Simulation summary

compound, space group, system, method, remark, result
rhombohedral IrNi, "R-3m, rhombohedral", -, SCAN, -, electronic density of states near the Fermi level (within about 0.2 eV) 1.167 states/eV per atom; average electron speed at the Fermi level 4.275 10⁵ m/s
trigonal VSnS2Te2, "P3m1, trigonal", -, r2SCAN meta-GGA, -, electronic density of states near the Fermi level (within about 0.2 eV) 0.344 states/eV per atom; spin polarization near the Fermi level 66.82 %; largest atomic spin magnetic moment 1.504 Bohr magnetons
tetragonal CaPtIn5, "P4/mmm, tetragonal", -, r2SCAN+SOC, -, electronic density of states near the Fermi level (within about 0.2 eV) 0.324 states/eV per atom
rhombohedral HfGeS2, "R-3m, rhombohedral", at the lattice parameters of HfSnS2, r2SCAN+SOC, -, electronic density of states near the Fermi level (within about 0.2 eV) 0.454 states/eV per atom; average electron speed at the Fermi level 6.349 10⁵ m/s
tetragonal Hf4IrAu, "P4/mmm, tetragonal", [001] axis strained uniaxially by +3%, TPSS, -, electronic density of states near the Fermi level (within about 0.2 eV) 0.517 states/eV per atom
ZrRh2Ni, P4/mmm, -, r2SCAN+rVV10, -, electronic density of states near the Fermi level (within about 0.2 eV) 0.999 states/eV per atom; average electron speed at the Fermi level 3.276 10⁵ m/s
hexagonal Y3LiNiCuAl3, "P-6, hexagonal", -, MS0, -, electronic density of states near the Fermi level (within about 0.2 eV) 0.821 states/eV per atom
tetragonal MgIr2Ga, "P4/mmm, tetragonal", under biaxial strain of +1.5% in the (100) plane, r2SCAN+rVV10, -, electronic density of states near the Fermi level (within about 0.2 eV) 0.256 states/eV per atom; average electron speed at the Fermi level 9.404 10⁵ m/s; E_strained − E_unstrained 7.350 meV per atom; mean in-plane stress σ∥ (positive = tensile) 5.539 GPa
rhombohedral BaTaN2, "R-3m, rhombohedral", -, BEEF-vdW, -, electronic density of states near the Fermi level (within about 0.2 eV) 0.385 states/eV per atom; average electron speed at the Fermi level 5.520 10⁵ m/s
Al4AsSe3, I4/mmm, -, HISS, -, electronic density of states near the Fermi level (within about 0.2 eV) 0.280 states/eV per atom
tetragonal WMoRu2, "P4/mmm, tetragonal", -, HSE06 hybrid DFT, -, electronic density of states near the Fermi level (within about 0.2 eV) 0.755 states/eV per atom; average electron speed at the Fermi level 7.487 10⁵ m/s
Ba2Mn2FeCoP4, C222, at 6 GPa, r2SCAN meta-GGA, -, electronic density of states near the Fermi level (within about 0.2 eV) 0.637 states/eV per atom
RuSi, P21/c, -, GGA-PBEsol, -, electronic density of states near the Fermi level (within about 0.2 eV) 0.537 states/eV per atom
monoclinic ZrTiNb2N2, "Pm, monoclinic", -, r2SCAN meta-GGA, -, electronic density of states near the Fermi level (within about 0.2 eV) 0.370 states/eV per atom; intraband plasma frequency ωp (isotropic average) 2.668 eV; ρ0λ averaged over transport directions 24.97 10⁻¹⁶ Ω m²
tetragonal Mg2NbRh4In, "P4/mmm, tetragonal", -, SCAN+rVV10, "doubtful: the average over energy may be far from the value at the Fermi level itself, and can even change the other way", electronic density of states near the Fermi level (within about 0.2 eV) 0.249 states/eV per atom
V3Mo2, I4/mmm, -, r2SCAN meta-GGA, -, electronic density of states near the Fermi level (within about 0.2 eV) 0.987 states/eV per atom; intraband plasma frequency ωp (isotropic average) 6.896 eV; free-carrier plasma energy in the ab plane 7.292 eV; unscreened plasma frequency along c 6.026 eV; ρ0λ averaged over transport directions 5.915 10⁻¹⁶ Ω m²; basal-plane resistivity scaling figure of merit (ρ0λ) 5.266 10⁻¹⁶ Ω m²